compound & symmetry & method & compression modulus [GPa] & lab value \\
\hline
filled skutterudite Fe$_{4}$CeP$_{12}$ & Im$\bar{3}$ & DFT (LDA) & 186 & bulk modulus = 162 GPa (filled skutterudite, high-pressure X-ray diffraction) \\